Computed values

RbTlIn2Cl4 (No. 10) (+3.6% (010) biaxial strain, out-of-plane dimension fixed) was studied in HSE, where its calculated band gap E_g equals 3.13 eV.

TiMo5 (No. 123) was studied in r²SCAN, where its calculated band gap E_g equals 0.00 eV.